Compound & Space group & System & Functional & Remark & Result \\
\hline
Rb2KTaNb2O9 & P3m1 & - & DFT-PBEsol & - & mean electron mass 0.65 electron masses \\
In4GaPAs4 & Cm & (010) facet, thickness t = 4.2 Å & DFT-HSE06 & - & theoretical band gap 2.26 eV \\
Ge7Si3C4 & Cm & neutral vacancy on the Ge sublattice (site 5 of 7), 42-atom host supercell & HISS & - & density of states within about 0.4 eV of the Fermi level 0.103 states/eV per atom \\
Sr2Sb & I4/mmm & Sn-on-Sb substitution, substitution level 1/10 & N12 & - & theoretical gap between filled and empty levels 0.000 eV \\
AgCu3 & P4/nmm & - & PET-OMAD-S (machine-learned potential) & - & energy of formation 0.05 eV per atom \\
TaMnGa2 & P4/mmm & neutral antisite Mn on the Ga sublattice, 32-atom host supercell & DFT-PBEsol & doubtful & net spin moment of the cell 21.21 μB \\
CrSi2-type tantalum digermanide & - & (11-20) facet, thickness t = 4.1 Å & DFT-PBEsol & - & surface energy 1.61 J/m² \\
YPtPdIn & P-3m1 & neutral antisite Y on the In sublattice (next to 6 Pd), 32-atom host supercell & AM05 & - & density of states within about 0.4 eV of the Fermi level 0.509 states/eV per atom \\
Rh3BSn & I4/mcm & (100) facet, thickness t = 11.4 Å & DFT-PBEsol & - & density of states within about 0.2 eV of the Fermi level 0.425 states/eV per atom \\
MnNiSe2 & P-3m1 & neutral antisite Se on the Ni sublattice, 36-atom host supercell & DFT-r2SCAN & - & density of states within about 0.4 eV of the Fermi level 0.597 states/eV per atom; spin polarisation near the Fermi level -31.11 %; net spin moment of the cell 56.51 μB; largest spin moment on one atom 4.529 μB \\
MnFe2Ge3 & Cmmm & - & DFT-r2SCAN & - & lattice constant a 4.986 Å; lattice constant b 8.686 Å; lattice constant c 4.106 Å \\
Ag2In4AsPTe4 & C222 & - & DFT-HSE06 & - & theoretical band gap 0.59 eV \\
YTiNbIr2 & I-4m2 & (100) facet, thickness t = 8.6 Å & DFT-HSE06 & doubtful: it includes the strain energy of another functional's geometry & surface energy 2.09 J/m² \\
BaPtGa3 & I4mm & (100) facet, thickness t = 8.9 Å & DFT-r2SCAN & - & mean distance to the nearest neighbour 2.708 Å; distance between the film's outermost nuclei 7.057 Å; shortest distance between two atoms 2.516 Å \\
Hf2GeSb & P63/mmc & - & DFT-r2SCAN & - & lattice constant a 3.932 Å; lattice constant c 13.15 Å \\
Sr2CaPt7Al2 & R-3m & - & DFT-PBEsol & - & density of states within about 0.4 eV of the Fermi level 0.404 states/eV per atom \\
Mg3ZnS2Se2 & Pm & - & DFT-HSE06 & - & theoretical band gap 3.43 eV \\
Ta4NbMo & P4/mmm & - & vdW-DF & - & density of states within about 0.4 eV of the Fermi level 1.157 states/eV per atom \\
V6Co5Ir & Immm & - & DFT-PBEsol & - & net moment 0.88 μB per atom \\
IrTe5 & C2/m & (010) facet, thickness t = 8.1 Å & r2SCAN+SOC & doubtful: it includes the strain energy of another functional's geometry & surface energy 0.55 J/m² \\
Ni6BSn2 & Fm-3m & - & MACE-MPA-0 (machine-learned potential) & - & lowest optical phonon at the zone centre (negative if imaginary) 89.17 cm⁻¹ \\
Cd4HgS4Se & R3m & (11-20) surface, 4.2 Å film & DFT-r2SCAN & - & electron affinity 3.86 eV \\
La2CuAl6Si4 & R-3m & - & DFT-r2SCAN & - & density of states within about 0.4 eV of the Fermi level 0.272 states/eV per atom \\
molybdenum(VI) oxide-II & - & Bi-on-Mo substitution, dopant: Bi, 25% & r2SCAN+rVV10 & doubtful: differences from other cells or methods may come from unequal k-meshes, smearings or other settings & largest spin moment on one atom 0.880 μB \\